Calculated properties

When A15 niobium-tin (Pm-3n) is calculated with anisotropic Eliashberg theory in r²SCAN, the Tc within anisotropic Migdal-Eliashberg theory at the r2SCAN level is 33.3 K. Experimentally, it has a superconducting temperature of 18 K (A-15, resistance).
We ran DD-r²SCANH with spin-orbit coupling on LaTaF8 (P-42m) and found that its energy by which the lowest direct gap exceeds the band gap with the DD-r2SCANH functional is 0.00 eV.
We ran r2SCAN on cesium lead fluoride (CsPbF3) (Amm2) and found that its electronic contribution to the dielectric constant is 2.84.
When NaLa2TaO6 (P21/c) is calculated with HSE06, the calculated lowest direct bandgap is 5.86 eV.
We ran r²SCAN+D4 on baddeleyite-type NbON (P21/c) and found that its magnetic moment is 0.00 μB/atom.
When La5YIn2 (I4/mmm) is calculated with PBEsol, the E_form is -0.32 eV atom⁻¹.
When WAsSe (R-3m) is calculated with r2SCAN (remark: without LO-TO splitting), the highest-frequency Γ mode without LO–TO splitting is 351 cm^-1.
When palladium(II) selenide (PdSe) (P42/m) is calculated with r2SCAN, the magnetic moment is 0.00 μB/atom.